S substituting for Ti at the coincidence interface of C54 TiSi₂(001) with N-terminated TiN(111) (area per solute 1.38 nm², commensurate at 7:19 surface cells, twist angle of 4.2°, in-plane strains of -3.1% and -3.6% in TiN, lattice axes labelled a < b < c) was studied in r2SCAN (remark: not checked against measurements; an idealized interface, with no sites tried inside the TiN; may depend strongly on the coverage; the host has moments that may be an artifact; the conductor would break within itself first; the fracture surfaces are metastable), where its energy to move a solute from a substitutional site in bulk TiSi₂ to the TiSi₂ fracture surface (negative if bound) equals -5.96 eV.
W substituting for Si at the coincidence interface of C54 TiSi₂(001) with Ru(0001) (one impurity atom per 0.79 nm², supercell of 1:3 surface unit cells, 29.9° in-plane rotation, 2% and 1.4% strain applied to ruthenium, indexed with a < b < c) was studied in r2SCAN (remark: not checked against measurements; an idealized interface, with no sites tried inside the Ru; the conductor would break within itself first), where its energy to move a solute from a substitutional site in bulk TiSi₂ to the TiSi₂ fracture surface (negative if bound) equals -1.49 eV.